Crystal & Space group & Method & Result \\
\hline
PdMo3 & Pm-3m & MACE-MPA-0 (machine-learned potential) & VRH shear modulus G 55.82 GPa; polycrystalline Young's modulus (Hill) 155.3 GPa; C11 277.9 GPa; C12 216.4 GPa; C44 83.12 GPa; isotropic Poisson ratio (VRH) 0.391 \\
PbGe3Se4 & Cm & PET-OMat-S (machine-learned potential) & VRH shear modulus G 16.45 GPa; polycrystalline Young's modulus (Hill) 42.05 GPa; isotropic Poisson ratio (VRH) 0.278; longitudinal sound speed in the polycrystalline material 2.999 km s⁻¹; transverse elastic wave velocity in the polycrystal 1.663 km s⁻¹; Debye temperature derived from elastic moduli 186.5 K \\